Simulation summary

When BiS2Ti (space group P3m1) is calculated with r2SCAN+rVV10, the absorptive part of the interband relative permittivity at 0.5 eV is 57, the absorptive part of the interband relative permittivity at 0.75 eV is 31, the absorptive part of the interband relative permittivity at 1 eV is 19, the absorptive part of the interband relative permittivity at 1.25 eV is 14, the absorptive part of the interband relative permittivity at 1.5 eV is 13 and the absorptive part of the interband relative permittivity at 2 eV is 9.1.
We ran r2SCAN on AgAl3Ge2Mg3 (space group P-62m) and found that its resistivity × MFP, worst axis is 20.9 ×10⁻¹⁶ Ω m².
When As5Sr8Te (space group I-4) is calculated with r2SCAN+rVV10, the enthalpy of formation is -1.4 eV/atom.
We ran r2SCAN+rVV10 on C18H16CuNa2O16 (space group P-1) and found that its elastic tensor component C24 is -4.1 GPa, its elastic tensor component C25 is -7.1 GPa, its elastic tensor component C26 is 4.0 GPa, its elastic tensor component C34 is -6.3 GPa, its elastic tensor component C35 is -20.4 GPa and its elastic tensor component C36 is 9.7 GPa.
We ran r2SCAN on HfPtRh2 (space group P4/mmm) and found that its enthalpy of formation is -1.0 eV/atom.
When BiNi2Sc2 (space group P4/mbm) is calculated with r2SCAN, the Fermi-level DOS including spin-orbit effects is 0.66 per eV per atom.
When Li4PoO4 (space group Cmcm) is calculated with r2SCAN shifted to the HSE06 gap, the n_a(589 nm) is 2.16, the refractive index along the b axis at 589 nm is 2.02 and the refractive index n_c at 589 nm is 2.13.
We ran r2SCAN on In4Sr (space group Cmcm) and found that its mean atomic volume is 28 A^3/atom.
We ran r2SCAN on K2NbO4Tl (space group Fmm2) and found that its energy above hull (E_hull) is 71 meV atom⁻¹, its atomisation energy per atom is 4.81 eV/atom, its mass per unit volume is 4.24 g cm⁻³ and its heat of formation with spin-orbit effects included is -2.098 eV/atom.
When EuIO6Zn (space group P312) is calculated with r2SCAN, the basal-plane hole effective mass is 2.8 m0 and the hole effective mass along the c axis is 4.6 m0.
When Ag4MgPd5 (space group P4/mmm) is calculated with r2SCAN, the reflectance at a wavelength of 450 nm is 53 %, the reflectance at a wavelength of 550 nm is 60 %, the reflectance at a wavelength of 633 nm is 61 % and the reflectance at a wavelength of 650 nm is 61 %.
We ran r2SCAN+rVV10 on Cl6K2SbTl (space group R3) and found that its electron DOS mass m_de is 4.2 m0, its N_C (300 K) is 2.2e+20 per cm³, its energy offset of the second conduction band from the first is 0.00 eV, its hole effective mass m_h* is 0.61 m0, its effective hole mass for density of states calculations is 0.59 m0 and its effective density of states for holes at T = 300 K is 1.1e+19 per cm³.
When Mo2TaV (space group Pmma) is calculated with r2SCAN, the enthalpy of formation is -0.1 eV/atom.
When Hf3TiBi4 (space group Pmmn) is calculated with r2SCAN+rVV10, the density of electronic states at ε_F is 0.62 per eV per atom.
We ran r2SCAN on Ga5PdSc3 (space group P-62m) and found that its Ga 4p orbital occupancy per atom is 2.4 and its centroid of the occupied Ga 4p PDOS (E_F = 0) is -3.30 eV.
We ran r2SCAN on GaNi6Ti (space group P4/mmm) and found that its incompressibility is 210 GPa.